Calculated properties

At the r2SCAN level, N on O's site in amorphous InGaZnO4 of low density (5.53 g/cm³) (charge +1, as N bonded to an O, with O bonded to Zn at 2.12 Å, In at 2.16 Å, and N bonded to Ga at 1.91 Å, In at 2.14 Å, In at 2.26 Å) (remark: a learned potential made the glass) shows an O–N distance of 1.507 Å, a highest harmonic wavenumber of the defect with the host atoms frozen of 816 cm-1, a net atomic charge of that O from Bader analysis of -0.84 e and a net atomic charge of that N from Bader analysis of -0.93 e.